Calculated properties

compound; space group; method; density of states at the Fermi energy [per eV per atom]
hexagonal Co₂Gd₂Br; P6̄m2, hexagonal; DFT (r2SCAN); 1.09
La2TaNbN5; Cmc21; DFT (r2SCAN); 0.31
Pd2InGa; P63/mmc; DFT (r2SCAN); 0.25
SrAg9Al2; I41/amd; DFT (r2SCAN); 0.34
tetragonal Ga₂CuNi₃; P4/mmm, tetragonal; DFT (r2SCAN); 0.47
orthorhombic GaMoGe; Fdd2, orthorhombic; DFT (r2SCAN); 0.59
Ti5CoSn3; P63/mcm; DFT (r2SCAN); 0.79
Zr3Cu2In3; P-62m; DFT (r2SCAN); 0.73
orthorhombic Ti₃GeN; Cmcm, orthorhombic; DFT (r2SCAN); 0.47
TiMnCoPt; F-43m; DFT (r2SCAN); 0.40
tetragonal ZnRu₃Ta₂; P4/mmm, tetragonal; DFT (r2SCAN); 0.27
orthorhombic Bi₃In₂La; Cmmm, orthorhombic; r2SCAN+rVV10; 0.38
PdAl2; Fm-3m; DFT (r2SCAN); 0.37
Ti3Mn2Ga; P4/mmm; DFT (r2SCAN); 0.45
orthorhombic Ni₁₇Ca₅Ge₈; Amm2, orthorhombic; DFT (r2SCAN); 0.54
Hf2ZrIrAg2Al3; Amm2; DFT (r2SCAN); 0.59
monoclinic Au₂Ag₄Ba₃; C2/m, monoclinic; DFT (r2SCAN); 0.33
orthorhombic PtPd₃Fe₂; Cmmm, orthorhombic; DFT (r2SCAN); 0.63
orthorhombic Al₄ZnNi₂La; Immm, orthorhombic; DFT (r2SCAN); 0.36
Li4Pt; I4/m; DFT (r2SCAN); 0.25
orthorhombic CuPtCa₃; Pmmn, orthorhombic; DFT (r2SCAN); 0.49
Ti2RhGe2; C2/m; DFT (r2SCAN); 0.69
tetragonal RhMoTi₂; P4/mmm, tetragonal; DFT (r2SCAN); 0.82
tetragonal Pd₂LuSi₂; I4/mmm, tetragonal; DFT (r2SCAN); 0.42